DFT results

Nb5Se4 (I4/m, no. 87), Al as a dilute alloying solute by r2SCAN (remark: it replaces Se) -> enthalpy of dissolution per solute atom at saturation 0.91 eV, ΔV on adding the solute -0.2 Å³ per solute atom
L12 TiAl3, Mg as a dilute alloying solute by r2SCAN (remark: it replaces Ti) -> enthalpy of dissolution per solute atom at saturation 0.29 eV, ΔV on adding the solute 5.5 Å³ per solute atom
orthorhombic Ni2Si, Zn as a dilute alloying solute by r2SCAN (remark: it replaces Si) -> enthalpy of dissolution per solute atom at saturation -0.11 eV, ΔV on adding the solute 1.4 Å³ per solute atom
mitrofanovite Pt3Te4 (R-3m), dilute Ba solute by r²SCAN+rVV10 (remark: it replaces Te) -> enthalpy of dissolution per solute atom at saturation 1.46 eV, ΔV on adding the solute 10.4 Å³ per solute atom